Computed values

formula, space group, case, functional, remark, electron affinity [eV], measured
WMo2S3Se3, Cm, "free-standing 2D crystal, 2L", r2SCAN+D3(BJ), doubtful, 3.9, -
diamond (C), -, "(110) slab, d_slab = 13.8 Å, hydrogen termination", GGA-PBEsol, -, 1.0, -
beta-cristobalite SiO2, I-42d, "(110) slab, 7.1 Å thick layer", r²SCAN, -, 4.0, "SiO2 (amorphous): electron affinity = 0.9 eV (300 K, approximate)"
ZrO2, -, "(100) film, about 9 Å thick", WC, -, 2.2, -
Mg2SnSiN4, I-4, "(100) slab, 11.8 Å thick layer", GGA-PBEsol, -, 5.1, -
ordered Mg0.5Zn0.5O, P4/mmm, "(110) slab, 8.5 Å thick layer", r2SCAN+D4, -, 2.7, -
β-TaNO, P2_1/c, "(001) slab, 7.6 Å thick layer", HSEsol, -, 4.8, -
monoclinic NaOH, P21/m, "(010) surface, 6.7 Å film", r²SCAN, -, 1.1, -
ordered MgS0.5Se0.5, R3m, "(11-20) slab, 10.3 Å thick layer", HSE, -, 3.0, -
BN, P-6m2, "sheet, 1 layer", DFT-LDA, -, 1.5, "BN (cubic, F-43m): electron affinity = -0.3 eV"
AlCl3, C2/m, "sheet, 4 layers", PBE+D3(BJ), -, 2.6, -
2H-GaS, -, "free-standing 2D crystal, 2L", optB88-vdW, -, 3.9, -